Computed values

compound; case; method; remark; result
bixbyite La2O3; Ti interstitial; HSE06; -; "minimum Ti–O interatomic distance in charge state +4 1.80 angstrom; minimum Ti–O interatomic distance in charge state +3 1.92 angstrom; minimum Ti–O interatomic distance in charge state +2 2.04 angstrom; minimum Ti–O interatomic distance in charge state +1 2.34 angstrom; minimum Ti–O interatomic distance in charge state 0 2.28 angstrom"
Zn-site-doped ZnSe (F-43m) with 6.9×10²⁰ Ga atoms per cm³ (3.12% of that sublattice); periodic array of neutral dopants, at the undoped r2SCAN lattice, no spin-orbit coupling; TASK on r2SCAN geometries; "not checked against measurements; its carriers are neither clearly free nor bound"; "EV(doped) − EV(undoped) with the host cores aligned -0.021 eV; retained spectral weight at the valence band maximum (VBM) 99 %; Ga share of the VB edge 0.2 %; Ev(minority spin) − Ev(majority spin) 0.012 eV"
rutile SnO2(110) fluorinated to a coverage of 9.3 F atoms/nm²; reaction Sn* + 4 F* + 3 CH3OH(g) → Sn vacancy + SnF(OCH3)3(g) + 3 HF(g) at a top Sn atom (originally bonded to 5 O and 1 F), 1.29 nm² cell; rev-vdW-DF2//r2SCAN+rVV10; "r2SCAN+rVV10 missed its lab check on which materials etch; sensitive to the slab's thickness; the last uptake includes an O atom's return to its site"; overall reaction energy per atom removed 5.42 eV
fluorinated (-111) surface of monoclinic HfO2 with 18.3 F atoms per nm²; "surface Hf atom (bonded to 3 O and 3 F, and to Cl of the adsorbate; 2.1 Å below the adsorbate-free surface's top heavy atom) beside intact adsorbed TiCl4, coverage 0.76 per nm²"; r2SCAN on r2SCAN+rVV10 geometries; "the surface is metastable, as it has a lower form; partly dissociated, with a bond stretched by over 18%; a bond of the surface opens"; "Bader effective charge of hafnium in the ground state 2.65 e; Bader charge on Hf in the core-hole state, including the charge of the hole 2.78 e"
amorphous ternary oxide containing gallium and zinc in a mole ratio of 1 to 1; "O atom (bonded to 2 Ga and 2 Zn; 2.72 Å from the defect) at an O vacancy holding two H (charge 0; as two H on metals; the missing O was bonded to 2 Ga and 1 Zn; nearest metals Ga at 1.7 Å, Ga at 2.0 Å, Zn at 2.4 Å, Zn at 3.0 Å and Zn at 3.3 Å)"; r²SCAN; "such values missed their lab check; a learned potential made the glass"; "¹⁷O NMR quadrupolar coupling parameter C_Q 4.28 MHz; EFG tensor asymmetry 0.43"
N on O's site with added H near the interface of amorphous SiO2 on amorphous InGaZnO4; 3.0 Å into the amorphous InGaZnO4 from interface 1; HISS; "one site in one model; the passivant doesn't stay bonded at the defect; not checked against measurements"; "energy released on binding a free H atom, with the defect in charge state 0 both before and after 4.38 eV; binding energy of H relative to a free H atom (positive if bound), Fermi level at the CBM of amorphous InGaZnO4 3.12 eV"
baddeleyite (ZrO2); substitutional Ca impurity at the Zr site neighboring a H interstitial, charge 0, spin 1/2, about C1 symmetry, nucleus: Zr with 7 O at 2.09 to 2.17 Å, 2.09 Å from the atom with the most spin; HSE06; "this charge is never the stable one; the isotropic part lacks core polarization"; anisotropic component (A∥ − A_iso)/2 of the ⁹¹Zr hyperfine tensor -0.72 MHz
Ni(CH2CHCH2)Cp adsorbed on Ni-terminated δ-Ni2Si(100) (axes b < a < c) precovered with 5.7 CH3 per nm²; 1.05 nm² cell; optB88-vdW//rev-vdW-DF2; the same calculation in rev-vdW-DF2 missed its lab check on clean surfaces; formation energy relative to gaseous Ni(CH2CHCH2)Cp -0.87 eV